PBE gives BiCl9Cs3Sb (P3m1, No. 156) an effective mass of electrons of 1.07 m_0.
r2SCAN+D3(BJ) predicts that ordered In0.75Ga0.25Se (P3m1, No. 156) has an effective mass of electrons of 0.11 m_0.
When HgSe (zinc blende, F-43m) is measured, the electron mass is 0.03 m_e. PBE+D3(BJ) predicts that cinnabar-type mercury selenide (remark: doubtful) has an effective mass of electrons of 1.13 m_0.
PBE+D3(BJ) gives In4TeSe2S (P3m1) (remark: doubtful: the gap is so narrow that the bands may be inverted) an effective mass of electrons of 0.06 m_0.
GFN1-xTB (tight binding) gives ordered Ge0.5Si2.5N4 (Pm, No. 6) (-1.5% equibiaxial strain in (001)) an effective mass of electrons of 0.83 m_0.
PBE+D3(BJ) gives B2NP (Cmm2, No. 35) an effective mass of electrons of 0.42 m_0.
mBJ gives ordered BaZr0.5Ti0.5O3 (Pmm2, No. 25) (+1% equibiaxial strain in (010)) an effective mass of electrons of 1.05 m_0.
PBEsol gives ordered Sc0.75Ga0.25N (R-3m, No. 166) (remark: doubtful: the gap is so narrow that the bands may be inverted) an effective mass of electrons of 0.34 m_0.
Experimentally, unstrained AgCl (Fm-3m) has an electron mass of 0.41 m_e (polaron). PBEsol gives NaCl-type silver chloride (biaxially strained by +2.4% in the (111) plane, cell otherwise fixed) an effective mass of electrons of 0.26 m_0.
LDA gives PbZnS2 (Cm) (-1.5% biaxial strain in the (010) plane) an effective mass of electrons of 0.43 m_0.
rVV10 gives ordered Mg0.5Cd0.5PbO2 (I4mm, No. 107) (-0.8% equibiaxial strain in (001)) (remark: doubtful: the gap is so narrow that the bands may be inverted) an effective mass of electrons of 0.31 m_0.
PBEsol predicts that Br6Cs5Rb (P-3m1, No. 164) has an effective mass of electrons of 0.37 m_0.
LAK gives ScAlO3 (scandium aluminate) (Cm, No. 8) (-0.8% uniaxial deformation along [100]) (remark: doubtful) an effective mass of electrons of 1.67 m_0.
rVV10 predicts that O10PdPtSe4 (P-1, No. 2) has an effective mass of electrons of 2.15 m_0.
r²SCAN predicts that pyrite-type ruthenium disulfide (at 9 gigapascals) has an effective mass of electrons of 0.35 m_0.
GFN1-xTB (tight binding) gives C10Si8SnZr (R3m, No. 160) an effective mass of electrons of 4.25 m_0.